Simulation summary

free-standing wz-GaN(0001) (bulk space group P6_3mc, thickness of 7 cation layers), p(2×2), +P face capped with 3 OH⁻ and −P face with 3 H⁺, 1 Sc on Ga sites per 35 Å², dopants in the top cation layer of the −P face; LDA on r2SCAN+rVV10 geometries (remark: the same calculation in r2SCAN+rVV10 missed its lab check); Sc segregation energy relative to the central layer of the film, negative for favorable segregation: 0.062 eV per Sc